Computed values

Sb59Te30S11 glass | r²SCAN with HSE06's shift (remark: a learned potential made the glass; this method failed a lab check: Tauc gap, between like materials) | computed E_g (Tauc) 0.363 eV
Ga30Ge38Te32 glass | r²SCAN with HSE06's shift (remark: a learned potential made the glass; this method failed a lab check: Tauc gap, between like materials) | computed E_g (Tauc) 0.647 eV
As23Te35Se42 glass | r²SCAN with HSE06's shift (remark: a learned potential made the glass; this method failed a lab check: Tauc gap, between like materials) | computed E_g (Tauc) 0.874 eV
(ZrO2)0.621(SiO2)0.326(La2O3)0.053 glass | r²SCAN with HSE06's shift (remark: a learned potential made the glass) | computed E_g (Tauc) 5.413 eV | index of refraction (n) for 633 nm light 1.969
Ge11Sb31Se25S33 glass | r²SCAN with HSE06's shift (remark: a learned potential made the glass; this method failed a lab check: Tauc gap, between like materials) | computed E_g (Tauc) 1.550 eV
Ge14As18Se68 glass | r²SCAN with HSE06's shift (remark: a learned potential made the glass; this method failed a lab check: Tauc gap, between like materials) | computed E_g (Tauc) 1.795 eV
Ga11Ge40Se49 glass | r²SCAN with HSE06's shift (remark: a learned potential made the glass; this method failed a lab check: Tauc gap, between like materials) | computed E_g (Tauc) 0.891 eV
Sb44Se56 glass | r²SCAN with HSE06's shift (remark: a learned potential made the glass; this method failed a lab check: Tauc gap, between like materials) | computed E_g (Tauc) 1.166 eV
(SiO2)0.72(GeO2)0.28 glass | r²SCAN with HSE06's shift (remark: a learned potential made the glass) | computed E_g (Tauc) 6.073 eV | index of refraction (n) for 633 nm light 1.517
(HfO2)0.71(Al2O3)0.29 glass | r²SCAN with HSE06's shift (remark: a learned potential made the glass) | computed E_g (Tauc) 5.676 eV | index of refraction (n) for 633 nm light 1.950
amorphous Al39Hf34Ti27 oxide | r²SCAN with HSE06's shift (remark: a learned potential made the glass) | computed E_g (Tauc) 4.383 eV | index of refraction (n) for 633 nm light 2.046
(HfO2)0.677(SiO2)0.297(Al2O3)0.026 glass | r²SCAN with HSE06's shift (remark: a learned potential made the glass) | computed E_g (Tauc) 5.766 eV | index of refraction (n) for 633 nm light 1.918
amorphous Si0.7B0.18K0.12O1.73 | r²SCAN with HSE06's shift (remark: a learned potential made the glass) | computed E_g (Tauc) 7.265 eV | index of refraction (n) for 633 nm light 1.475
(HfO2)0.8(TiO2)0.2 glass | r²SCAN with HSE06's shift (remark: a learned potential made the glass) | computed E_g (Tauc) 4.365 eV | index of refraction (n) for 633 nm light 2.154
(HfO2)0.701(Al2O3)0.13(SiO2)0.169 glass | r²SCAN with HSE06's shift (remark: a learned potential made the glass) | computed E_g (Tauc) 5.709 eV | index of refraction (n) for 633 nm light 1.939
Si0.54Al0.46O0.725N0.697 glass | r²SCAN with HSE06's shift (remark: a learned potential made the glass) | computed E_g (Tauc) 5.033 eV | index of refraction (n) for 633 nm light 1.836
amorphous Ge26Se38Te36 | r²SCAN with HSE06's shift (remark: a learned potential made the glass; this method failed a lab check: Tauc gap, between like materials) | computed E_g (Tauc) 0.984 eV
Ag7Ge23Te70 glass | r²SCAN with HSE06's shift (remark: a learned potential made the glass; this method failed a lab check: Tauc gap, between like materials) | computed E_g (Tauc) 0.437 eV
(TiO2)0.59(HfO2)0.41 glass | r²SCAN with HSE06's shift (remark: a learned potential made the glass) | computed E_g (Tauc) 4.115 eV | index of refraction (n) for 633 nm light 2.267
amorphous Al52Hf48 oxynitride with 44% N | r²SCAN with HSE06's shift (remark: a learned potential made the glass) | computed E_g (Tauc) 3.634 eV | index of refraction (n) for 633 nm light 2.167
Si0.57Mg0.43O0.785N0.523 glass | r²SCAN with HSE06's shift (remark: a learned potential made the glass) | computed E_g (Tauc) 4.938 eV | index of refraction (n) for 633 nm light 1.746
(HfO2)0.51(TiO2)0.49 glass | r²SCAN with HSE06's shift (remark: a learned potential made the glass) | computed E_g (Tauc) 4.167 eV | index of refraction (n) for 633 nm light 2.278
(HfO2)0.71(Nb2O5)0.29 glass | r²SCAN with HSE06's shift (remark: a learned potential made the glass) | computed E_g (Tauc) 4.264 eV | index of refraction (n) for 633 nm light 2.160
La0.57Si0.31Al0.06Y0.06O1.026N0.419 glass | r²SCAN with HSE06's shift (remark: a learned potential made the glass) | computed E_g (Tauc) 3.675 eV | index of refraction (n) for 633 nm light 2.079